{"formula": "In2S5", "sg": "#12", "xc": "HSE", "computed band gap [eV]": 1.79}
{"formula": "SnGe", "sg": "F-43m", "case": "(311) surface", "xc": "r²SCAN", "surface energy [J/m²]": 0.99}
{"formula": "ZrOsAs", "sg": "Pnma", "xc": "r²SCAN", "formation energy [eV per atom]": -0.71}
{"formula": "γ-Ni31Si12", "case": "S_i defect", "xc": "r²SCAN", "remark": "with the framework broken", "binding energy of one added S atom [eV]": -0.94}